1. In2MnZnF6 in Fm-3m, Ga substituting for Mn, 1 in 4: GGA-PBEsol (remark: doubtful: the moment doesn't fit the electron count, so bands are partly filled on this k-mesh) net spin moment of the cell 14.74 μB, largest spin moment on one atom 4.302 μB